{"compound": "antipolar orthorhombic (Pbca) HfO2 with uncompensated vacancies on 3.12% of the O sites", "system": "clamped to the polar phase's (111) plane at 0% biaxial strain, in its own lowest orientation, Hf32O62 cell", "method": "LDA", "remark": "not checked against measurements", "relative energy with respect to the ferroelectric Pca2_1 film [meV per formula unit]": -19.6}
{"compound": "hafnium oxide (HfO2)", "space_group": "Pca21", "system": "N–Ta defect pair (N(O)–Ta(Hf)), charge +1, at a 3-fold site of O, C1 symmetry, atom: the defect's N, with 1 Ta, 2 Hf and 4 O as neighbours", "method": "HSE06 at r²SCAN's lattice", "highest local vibrational mode (LVM) frequency with only this atom allowed to move [cm⁻¹]": 679}
{"compound": "diamond cubic Si", "system": "Bi–C defect pair (Bi(Si)–C(Si)), lowest-energy structure taken separately for each charge", "method": "DD-r²SCAN", "Ω_rel at q = 0 [Å^3]": -5.9, "dE_f/dε for biaxial strain in the (001) plane, tension positive, q = 0 [meV/%]": 46, "rate of change of the formation energy with uniaxial-stress tensile strain along [110], q = 0, lowest value over orientations [meV/%]": -21, "highest slope of formation energy vs. tensile strain among defect orientations, uniaxial stress along [110], charge 0 [meV/%]": 64}
{"compound": "pristine Mo(110)", "system": "ordered monolayer of the thiol C11H25NS (R-SH → RS* + ½ H2, R = 11-aminoundecyl), surface density 3.58 molecules per nm², 1 in each cell", "method": "BEEF-vdW on rev-vdW-DF2 geometries", "remark": "not checked against measurements", "per-molecule reaction energy ΔE_r (from the uncoated surface and gaseous reactant, ΔE_r < 0 favorable) [eV]": -3.05, "WF of the uncoated surface [eV]": 4.79}
{"compound": "bilayer of a-Al2O3 on top of a-In3GaZn2O8", "system": "O atom (bonded to 1 H at 0.97 Å and 3 Al at 1.91 to 1.99 Å; bonded to the added H; 4.6 Å into the amorphous Al2O3 from the interface) at an O vacancy with added H and F (charge +2; 1.5 Å into the amorphous Al2O3 from the interface) in a stack", "method": "PBEsol ΔSCF on HSE06 geometries", "remark": "atoms' shifts narrowly missed their lab check; one small model of the interface; includes a wider rearrangement of the stack", "O 1s core-level shift with respect to the mean binding energy in the interior of a-Al2O3 without the defect [eV]": 2.25, "O 1s binding energy shift due to initial-state effects, relative to the line averaged over the interior of the amorphous Al2O3 before the defect is introduced [eV]": 1.84, "final-state relaxation component of the oxygen 1s photoemission shift from the average line inside the amorphous Al2O3 before the defect is introduced [eV]": 0.41}
{"compound": "a regular Si-Si bond with added S near the interface of Si4O5N2 on Si(001)", "system": "1.0 Å into the Si from interface 1", "method": "HISS", "remark": "one site in one model; not checked against measurements", "passivation reaction energy (negative if exothermic) exchanging atoms with orthorhombic S8 (Fermi level at mid-gap of Si) [eV]": -0.88, "reaction energy for defect + H2S → passivated defect + H2 (negative if exothermic), Fermi level at midgap of Si [eV]": -0.38}
{"compound": "zinc blende AlN co-doped with 25% Zn and 25% Ge on the cation sites", "system": "zero stress, one Al24Zn12Ge12N48 special quasirandom structure (SQS)", "method": "GGA-PBEsol", "remark": "not checked against measurements", "total energy relative to the wurtzite structure [meV per formula unit]": 6.5}
{"compound": "bare rutile GeO2(110)", "system": "ordered monolayer of the alcohol C12H26O (R-OH → RO* + H*, R = dodecyl, H* on a surface anion)", "method": "BEEF-vdW on rev-vdW-DF2 geometries", "remark": "this kind of calculation missed its lab check; sensitive to the slab's thickness; at one density or more, protons moved, so the layer isn't quite the equation's product", "packing density with the lowest energy per molecule among 2.8, 3.74 and 4.2 [molecules/nm²]": 3.74}
{"compound": "bare NiAl(110)", "system": "ordered monolayer of the phosphonic acid C7H9O3P (R-PO(OH)2 → RPO3H* + ½ H2, R = benzyl)", "method": "rev-vdW-DF2", "remark": "this kind of calculation missed its lab check", "molecular surface concentration (3.46 or 4.33, whichever has the lower energy per molecule) [molecules/nm²]": 3.46}
{"compound": "bare c(4×4)β-reconstructed AlAs(001) surface", "system": "reaction Ga(C2H5)3(g) → Ga(C2H5)2* + C2H5* (dissociative adsorption) at the two atoms of one dimer (bare As and bare As), mid-block dimer, 1.28 nm² periodic cell", "method": "RPBE//r²SCAN+rVV10", "remark": "not checked against measurements; other bonds change too", "energy change on going from the separated reactants to the product [eV]": 1.12}
{"compound": "a-InGaZnO4, initially bare, after adding HF at 7.7 nm⁻²", "system": "recoil ejection of InF from the surface, 8.361 eV recoil of InF as a whole along the outward surface normal, 3 In-O and 2 In-F bonds to the surface, In 1.80 Å below the highest atom, 1.16 nm² cell, 0 K, single trajectory, departing fragment = kicked atoms plus any ligands still attached, minus any atoms that broke away", "method": "r²SCAN molecular dynamics", "remark": "may be off, as the trajectory didn't conserve energy well; a learned potential made the glass", "E_⊥ of the departing fragment at 238.3 fs [eV]": 0.55, "E_⊥ of the departing fragment at 301.3 fs [eV]": 0.29, "E_⊥ of the departing fragment at 395.8 fs [eV]": 0.42}
{"compound": "bare α-Al2O3 (0001) substrate", "system": "C atom (bonded to H, C and 2 Co, and to Al of the surface) of intact adsorbed dicobalt hexacarbonyl tert-butylacetylene, 0.73 nm⁻² coverage", "method": "r²SCAN on r²SCAN+rVV10 geometries", "remark": "a bond of the surface opens", "ground-state Bader charge of C [e]": -0.69, "Bader charge of C with the core hole (hole charge included) [e]": -1.44, "change in adsorbate Bader electron population from the ground state to the core-hole state (overestimates electron transfer)": 0.17}